Simulation summary

r²SCAN run on Al2Fe3Nb3 in P63/mmc finished: E_form = -0.2 eV atom⁻¹
r²SCAN run on NaSr7Ir4Ta4O24 in P1, (010) surface finished: γ_surf = 1.4 J/m2
r²SCAN run on ordered inverse spinel magnesium orthotitanate finished: high-frequency dielectric constant ε∞ (r2SCAN) = 3.79
HSE06+D3 run on Si2H2S3 in P-421c finished: magnetic moment per atom = 0.0 μ_B/atom
r²SCAN+rVV10 run on Mg25Cs2Te26 in P-4m2 finished: area-averaged γ of the equilibrium crystal shape (ECS) = 0.29 J/m2, percentage area of the main crystallographic form in the equilibrium habit = 57 %, flatness of the Wulff construction = 2.71, elongation of the Wulff shape = 1, Wulff shape sphericity Ψ = 0.72, formation energy E_f of 5 nm NPs = -0.933 eV atom⁻¹
r²SCAN run on TaO(AsO4) in Cmc21 finished: theoretical density = 5.11 g/cm³, E_coh = 5.80 eV atom⁻¹
r²SCAN+rVV10 run on Sc3RuBr4 in P21/m finished: shear modulus G = 14 GPa, Young's modulus of elasticity = 34 GPa
r²SCAN run on TcW7Si2 in Pmma finished: volume = 15 Å3/atom
r²SCAN run on L12 InZr3 finished: shear modulus G = 55.3 GPa, Young's modulus of elasticity = 140 GPa
r²SCAN run on Ir2MgO6 in P42/mnm finished: volume = 11 Å3/atom
HSE06 run on WVNaRb4O4F8 in Cm finished: calculated E_gap = 4.9 eV
HSE06 run on Co4Sc3GaCr4O16 in P2 finished: calculated E_gap = 3.9 eV
r²SCAN run on ordered TiGa0.5Al0.5 in P4/mmm finished: square root of the Fermi-surface average of v_F² = 4.58 10⁵ m/s, plasma frequency along the a axis = 5.12 eV, plasma frequency ωp along b = 5.12 eV, ωp (E ∥ c) = 4.34 eV
r²SCAN run on Au4In3Sb3 in P3m1 finished: theoretical density = 10.27 g/cm³, formation energy with respect to competing phases = 66 meV/atom, E_coh = 2.98 eV atom⁻¹, DOS at the Fermi level = 0.33 per eV per atom
r²SCAN+rVV10 run on CuAl2VN4 in I-42m finished: volume = 11 Å3/atom
r²SCAN run on Sc5PtBi5PbSr12O36 in P1, (2 1 0) slab (remark: may be polar) finished: γ_surf = 1.2 J/m2
r²SCAN+rVV10 run on Zn5Rb22As10O in P-1, (0 1 0) slab finished: γ_surf = 0.3 J/m2
r²SCAN run on AuLuS2 in R-3m, (01-12) slab finished: VBM depth below vacuum = 5.9 eV
HSE06 run on Al4Zn4Mg3Cu5LiSe16 in P1 finished: calculated E_gap = 1.9 eV
r²SCAN+rVV10 run on Mo13N24 in C2/m, (001) surface finished: vacuum work function = 6.8 eV
LDA against the same mixture relaxed again run on PtCs2Ge2 in P-1, compare: mixture finished: ΔE_LDA vs. competing-phase mixture = 76 meV/atom
r²SCAN run on NiCaAs2 in Cmcm, (0 0 1) slab, non-spin-polarized finished: γ_surf = 0.6 J/m2
r²SCAN run on MgTa2O6 in Pbcn, (111) surface finished: γ_surf = 0.8 J/m2
r²SCAN+rVV10 run on Pt2Cu in Pnma finished: calculated E_gap = 0.0 eV
r²SCAN+rVV10 run on SnPbK2Cl6 in P21/c, (1 1 -2) slab finished: γ_surf = 0.2 J/m2
a learned potential, on slabs that it relaxed and DFT didn't run on La3O in I4/mmm finished: area-weighted surface energy of the Wulff shape (MLIP-relaxed slabs, no DFT relaxation) = 0.93 J/m2, relative area of the predominant {hkl} family on the equilibrium crystal shape (ECS), from MLIP-optimized slabs without DFT reoptimization = 26 %, Wulff shape flatness (MLIP-relaxed slabs, no DFT relaxation) = 1.12, elongation of the Wulff construction from slabs optimized with a machine learning interatomic potential but not with DFT = 1, equilibrium morphology sphericity (slabs optimised by ML potential, not by DFT) = 0.94
r²SCAN run on PdCd15Te15 in Pc finished: magnetic moment per atom = 0.0 μ_B/atom
r²SCAN run on Cr2Al4Mn3O12 in I41/amd finished: shear modulus G = 77 GPa, Young's modulus of elasticity = 205 GPa
r²SCAN+rVV10 run on V4S7 in C2/m (remark: the magnetic order is undecided) finished: magnetic moment per atom = 0.6 μ_B/atom
r²SCAN run on γ′-Co3Ta finished: magnetic moment per atom = 0.5 μ_B/atom
GGA-PBEsol run on Ni2Li3 in R-3m finished: B0 = 54 GPa
r²SCAN run on AgY3O6 in P-1 finished: magnetic moment per atom = 0.0 μ_B/atom